Simulation summary

formula & space group & case & method & remark & result \\
\hline
Sc5Se4S & I4/m & - & GGA-PBEsol & without LO-TO splitting & top optical phonon 392 cm-1 \\
SrNbNO$_{2}$ & Ima2, no. 46 & Ge atom occupying a N lattice site, sublattice concentration 1/6 & r²SCAN & - & substitution energy 5.58 eV \\
Ga$_{2}$Al$_{3}$BSb$_{2}$As$_{4}$ & Cm, no. 8 & - & r²SCAN & - & mean distance from As to its nearest neighbour 2.346 Å; mean distance from Sb to its nearest neighbour 2.432 Å \\
Ag$_{2}$PO$_{4}$ & Fddd, no. 70 & (001) slab, film thickness 11.8 Å & GGA-PBEsol & - & density of states within about 0.2 eV of the Fermi level 0.473 states/eV per atom \\